Computed values

HSE06-D3(BJ)//r²SCAN+rVV10 gives the etch step (*O)3SiF + MeOH(g) → (*O)2SiF(OCH3) + *OH (MeOH breaking the Si-O back bond) on hydroxylated (101) face of α-cristobalite (SiO2) bearing 4.9 Q³ silanols per nm² (1.63 nm² cell) (remark: r2SCAN+rVV10 missed its lab check on barriers; a higher saddle may lie on the way) a forward barrier from the adsorbed state of 1.62 eV, a TS energy relative to isolated reactants of 0.91 eV and an activation energy of the reverse reaction of 0.44 eV.
r²SCAN+rVV10 predicts that the reaction AsH3(g) → AsH2* + H* (dissociative adsorption) at two neighbouring rebonded atoms at a step's foot (bare Si and bare Si) on clean Si(001)-2×1 with rebonded SB steps (4.73 nm² cell) (remark: this method missed its lab check on barriers; the steps were kept buckled, though a level form with spins is lower in some methods) has an E_a (relative to the adsorbed state) of 0.15 eV and an E_TS relative to separated reactants of -0.35 eV.